First-principles data

Calculations on rhombohedral Pb4SnS2Se3 (space group #166) with LAK (remark: doubtful: it includes the strain energy of another functional's geometry) yield a ΔE_f of -0.64 eV/atom. Calculations on hexagonal intermetallic NbAg2 (space group #191) with PBEsol+SOC yield a calculated band gap of 0.00 eV. With r²SCAN, we obtain for tetragonal HfV2WO10 (hafnium vanadium tungsten oxide) (space group #75) (at a pressure of 5 GPa) an a-axis length of 6.578 angstrom, a length of lattice vector c of 3.946 angstrom, a D_calc of 6.070 g cm⁻³, a mean nearest-neighbor separation of 1.744 angstrom, a shortest bond length from W to its first coordination sphere of 1.756 angstrom and a largest W–ligand distance in the first coordination shell of 1.905 angstrom. With PET-OMat-S (machine-learned potential), we obtain for rhombohedral Zr2CoNiSi2 (zirconium cobalt nickel silicide) (space group #166) a frequency of the lowest Γ-point optical mode (negative values denote imaginary frequencies) of 95.90 1/cm. Calculations on rhombohedral InAl6Sb7 (indium aluminum antimonide) (space group #146) with SevenNet-0+D3(BJ) (machine-learned potential) yield a Voigt–Reuss–Hill shear modulus of 16.24 GPa, an E_VRH of 44.21 GPa, a second-order elastic constant C11 of 76.49 GPa, a second-order elastic constant C12 of 42.47 GPa, a second-order elastic constant C13 of 40.42 GPa and a second-order elastic constant C33 of 78.48 GPa. Calculations on orthorhombic ScWN3 (scandium tungsten nitride) (space group #26) with PET-MAD-S 1.6 (machine-learned potential) yield a volume of 11.8 A^3/atom. Calculations on hexagonal intermetallic CdZn5 (space group #189) with PBEsol yield a volume of 15.3 A^3/atom. Calculations on rhombohedral ZnInAsSe (space group #160) with AK13 (remark: doubtful) yield an average high-frequency dielectric constant of 7.706 and a zero-frequency electronic refractive index (directional average) of 2.776. Calculations on monoclinic NbMoSn2S8 (niobium molybdenum tin sulfide) (space group #12) with r²SCAN yield a ΔE_f of -0.64 eV/atom. Calculations on hexagonal TiIrGe (titanium iridium germanide) (space group #187) with r²SCAN yield a bulk modulus of 209 GPa. With WC, we obtain for tetragonal intermetallic PdIn6 (space group #123) a calculated band gap of 0.00 eV. Calculations on triclinic C28H24N2O4Se4 (space group #2) with DD-r2SCANH yield a calculated direct gap E_g,dir of 2.642 eV.